Simulation summary

crystal	symmetry	theory	volume-normalized absorption cross section of a small nanosphere in water (400–700 nm) [μm²/μm³]	volume-normalized absorption cross section of a small nanosphere in water (700–1350 nm) [μm²/μm³]
MoAl$_2$	Cmcm, no. 63	r2SCAN	8.1	3.8